Calculated properties

DD-PBE0 on HSE06 geometries gives titanium on the hafnium site neighboring a nitrogen interstitial in monoclinic HfO₂ (space group P2₁/c) (charge 0, spin 1/2, about C1 symmetry, nucleus: Hf with 7 O at 2.05 to 2.54 Å and 1 N at 2.45 Å, 2.45 Å from the atom with the most spin) (remark: hardly checked against measurements for such a metal; this charge is never the stable one; the isotropic part lacks core polarization) an A_iso(¹⁷⁷Hf) of 5.34 MHz and a ¹⁷⁷Hf anisotropic hyperfine parameter b (A∥ = a + 2b) of 2.29 MHz.